Calculated properties

| formula | case | theory | remark | angle between the chain axis and the surface normal [degrees] |
|---|---|---|---|---|
| bare WC(0001), ending in W | ordered monolayer of the thiol C10H5F17S (R-SH → RS* + ½ H2, R = 1H,1H,2H,2H-perfluorodecyl), 2.73 molecules per nm², 1 per cell | rev-vdW-DF2 | this kind of calculation missed its lab check; such tilts were far too large | 49 |
| unmodified RuAl (110) surface | ordered monolayer of the thiol C12H26S (R-SH → RS* + ½ H2, R = dodecyl), 3.99 molecules per nm², 1 per cell | rev-vdW-DF2 | this kind of calculation missed its lab check; r2SCAN+rVV10's magnetism here may be an artefact; such tilts were far too large | 44 |
| bare (-111)-oriented monoclinic ZrO2 surface | ordered monolayer of the thiol C11H25NS (R-SH → RS* + H*, R = 11-aminoundecyl, H* on a surface anion), 2.25 molecules per nm², 1 per cell | rev-vdW-DF2 | this kind of calculation missed its lab check; such tilts were far too large | 67 |
| bare rutile GeO2(110) | ordered monolayer of the carboxylic acid C11H5F17O2 (R-COOH → RCOO* + H*, R = 1H,1H,2H,2H-perfluorodecyl, H* on a surface anion), 2.8 molecules per nm², 1 per cell | rev-vdW-DF2 | this kind of calculation missed its lab check; sensitive to the slab's thickness; such tilts were far too large | 48 |
| clean Pt(111) single-crystal surface | ordered monolayer of the sulfonic acid C6H6O3S (R-SO3H → RSO3* + ½ H2, R = phenyl), 3.75 molecules per nm², 1 per cell | rev-vdW-DF2 | this kind of calculation missed its lab check; such tilts were far too large; includes a rearrangement of the surface | 5 |
| 2×1 reconstruction of Ge(100) with one H at each end of every dimer | ordered monolayer of the alkene C13H26O (Ge-H* + R-CH=CH2 → Ge-CH2CH2R*, R = 11-hydroxyundecyl), 3.13 molecules per nm², 1 per cell | rev-vdW-DF2 | this kind of calculation missed its lab check; such tilts were far too large | 58 |
| clean Ni(111) single-crystal surface | ordered monolayer of the phosphonic acid C11H25O4P (R-PO(OH)2 → RPO3H* + ½ H2, R = 11-hydroxyundecyl), 4.81 molecules per nm², 1 per cell | rev-vdW-DF2 | this kind of calculation missed its lab check; such tilts were far too large | 21 |